Comparing methods with experiment: density

cubic pyrochlore Cd2Nb2O7
- calculated, r²SCAN: 6.19 g/cm³
- calculated, PBEsol: 6.226 g/cm³
- calculated, PBE: 6.022 g/cm³
- experiment: 6.28 g/cm³ (cubic, 298 K)

rosenhahnite (Ca3Si3O8(OH)2)
- calculated, r²SCAN: 2.9 g/cm³
- experiment: 2.89 g/cm³ (rosenhahnite)

BaNi2Al9 (P6/mmm)
- calculated, PBEsol: 3.897 g/cm³
- calculated, r²SCAN: 3.86 g/cm³
- experiment: 3.8 g/cm³ (single crystal, measured density)

Cr23C6-type Fe23B6
- calculated, r²SCAN: 7.39 g/cm³
- experiment: 7.38 g/cm³ (theoretical density)